Calculated properties

* La₃NiAl₅ in P6̄2m: PBEsol+DMFT largest persistent d-electron local moment in the paramagnet 0.046 μB, largest instantaneous d-electron local moment 1.023 μB
* BaAgVTe₃ (010) in P2₁/m, 8.5 Å film: PBEsol+DMFT largest persistent d-electron local moment in the paramagnet 2.964 μB, largest instantaneous d-electron local moment 3.158 μB
* HfNbTi₂O₈ in Pmm2: PBEsol+DMFT largest persistent d-electron local moment in the paramagnet 0.135 μB, largest instantaneous d-electron local moment 1.389 μB
* NaBa₃Ru₂O₉ in P3̄m1: PBEsol+DMFT largest persistent d-electron local moment in the paramagnet 1.440 μB, largest instantaneous d-electron local moment 2.128 μB
* reidite (ZrSiO4) in I41/a, Fe substituting for Si, 1 in 8: PBEsol+DMFT largest persistent d-electron local moment in the paramagnet 3.727 μB, largest instantaneous d-electron local moment 3.852 μB
* ErNi₂P₂ in I4/mmm: PBEsol+DMFT largest persistent d-electron local moment in the paramagnet 0.031 μB, largest instantaneous d-electron local moment 0.962 μB
* Y₂Co₂Ga in P4/mbm: PBEsol+DMFT largest persistent d-electron local moment in the paramagnet 0.281 μB, largest instantaneous d-electron local moment 1.439 μB, quasiparticle mass enhancement 1/Z 1.446
* FeSi2 in Cmce, Cd substituting for Si (site 2 of 2), 6.25% Cd: PBEsol+DMFT largest persistent d-electron local moment in the paramagnet 1.203 μB, largest instantaneous d-electron local moment 1.961 μB